Computed values

With HSE06 on r2SCAN geometries, we obtain for a Zn atom (bonded to 5 O; 3.71 Å from the defect) at an O vacancy holding two H (charge 0; as two H on metals; the missing O was bonded to 3 In; nearest metals In at 2.0 Å, In at 2.1 Å, In at 2.2 Å, In at 3.3 Å and Zn at 3.3 Å) in a-InZnO (In:Zn = 5:1) (remark: such values missed their lab check; a learned potential made the glass) a ⁶⁷Zn NQCC (C_Q) of -23.4 MHz. Calculations on I-substituted H/4H-SiC(000-1) (one H atop each outermost C, 1.0 H per nm² replaced) (0.98 nm² cell) with r2SCAN+rVV10 (remark: from a provisional projection; on the hexagonally stacked one of this polytype's two terraces) yield an average C-Si back-bond ICOHP before surface modification (bonds that stay intact, surface C that receives 1 added I) of -7.27 eV and a post-modification mean ICOHP of surviving back bonds to Si at surface C bonded to 1 added I of -7.26 eV. Calculations on interstitial H in amorphous In-Sn oxide (In:Sn = 9:1) (153-atom sample no. 6, Fermi level at the conduction band minimum, against ½H2) with DD-PBE0 (remark: a learned potential made the glass; the activation energy is too high, to judge by measurements on In-Ga-Zn oxides) yield a sum of the lowest formation energy and the long-range migration barrier, charge +1 of -0.14 eV. With DD-r2SCAN, we obtain for Ti on Al's site next to interstitial H in wurtzite AlN (P63mc) (net spin 0 μB at charge 0 and 1 μB at charge -1) (remark: such barriers missed their lab check, and real ones can be far lower) a classical electron capture barrier at charge 0 from the configuration coordinate diagram of 0.56 eV and an activation barrier for capture of an electron at charge 0, Marcus model of 0.53 eV.